Simulation summary

PBEsol gives w-GaN with Ca at 18.8% of the metal sites and charge-balancing vacancies at 6.25% of the N sites (fully relaxed Ga39Ca9N45 supercell, one special quasi-random structure) (remark: not checked against measurements; the gap is narrow, which makes responses unsure) a piezoelectrically stiffened longitudinal sound velocity along the c axis of 6.73 km/s.

LDA gives wurtzite ZnO alloyed with Ca at 50% of the cation sites (fully relaxed Zn24Ca24O48 supercell, one special quasi-random structure) (remark: not checked against measurements) a piezoelectrically stiffened longitudinal sound velocity along the c axis of 5.92 km/s.

HSE06 gives Na/B co-substituted wurtzite ZnO with cation-site fractions of 16.7% Na and 16.7% B (fully relaxed Zn32Na8B8O48 supercell, one special quasi-random structure) (remark: not checked against measurements) a piezoelectrically stiffened longitudinal sound velocity along the c axis of 5.50 km/s.